Simulation summary

When AgVGe (space group No. 129) is calculated with SevenNet-l3i5 (machine-learned potential), the lowest optical phonon frequency at Γ (imaginary shown as negative) is 64.10 cm^-1.
We ran MACE-MPA-0 (machine-learned potential) on LaIrPt (space group No. 74) and found that its lowest optical phonon frequency at Γ (imaginary shown as negative) is 65.92 cm^-1.
We ran r2SCAN+D3(BJ) on Ba3AsBr3 (space group Pm-3m) (on the lattice of Sr3AsBr3) and found that its lowest optical phonon frequency at Γ (imaginary shown as negative) is -37.57 cm^-1 and its birefringence Δn (n<sub>e</sub> − n<sub>o</sub>) is 0.000.
We ran SevenNet-0 (machine-learned potential) on full-Heusler Co<sub>2</sub>FeAl and found that its lowest optical phonon frequency at Γ (imaginary shown as negative) is 177.9 cm^-1.